Computed values

| Formula | Theory | Remark | Result |
|---|---|---|---|
| gas-phase oxidative addition TaHCp2 + CH4 → TaH2(CH3)Cp2 | r2SCAN-D4 on a saddle from the learned potential OrbMol-v2 | not checked against measurements; DFT didn't confirm this saddle; strong spin-orbit coupling is left out | transition-state electronic energy relative to the separated reactants (triplet path) 304.3 kJ/mol |
| Rh(CH2CHCH2)(CO)2 + Cl2 → Rh(CH2CHCH2)Cl2(CO)2 (gas phase, oxidative addition) | ωB97M-V on a saddle from the learned potential OrbMol-v2 | not checked against measurements; DFT didn't confirm this saddle | transition-state electronic energy relative to the separated reactants (singlet path) 64.3 kJ/mol |